| compound | system | functional | remark | energy from the valence band maximum to the vacuum level (average of both surfaces) [eV] | electron affinity referenced to the mean vacuum level of the two surfaces [eV] | theoretical band gap (counting any surface states) [eV] |
|---|---|---|---|---|---|---|
| free-standing (110) slab of polar orthorhombic (Pca21) Hf₀.₅Zr₀.₅O₂ with 8 cation layers | c as the polar axis, Hf layers alternating with Zr layers, each surface carrying 4 adsorbed H₂O per 37 Å² | r2SCAN+rVV10 | not checked against measurements; some molecules are loosely bound and turn easily; sensitive to the arrangement of H; the k-mesh can miss a band edge | 6.83 | 2.12 | 4.70 |
| free-standing (010) slab of polar orthorhombic (Pca21) ZrO₂ with 6 cation layers | polar c direction, relaxed lateral lattice parameters, as-cut area basis, both faces bare | r2SCAN+rVV10 | not checked against measurements; the k-mesh can miss a band edge | 7.45 | 3.37 | 4.08 |
| a free-standing (110) film of 5 cation layers cut from polar orthorhombic (Pmn21) HfO2 | indexed on a 3.4 × 5.1 × 3.8 Å cell, with 2 × (O replaced by NH) on each face per 47 Å² cell | one-shot HSE06 on r2SCAN+rVV10 orbitals and geometries | not checked against measurements; sensitive to the arrangement of H; the k-mesh can miss a band edge | 6.39 | 1.42 | 4.97 |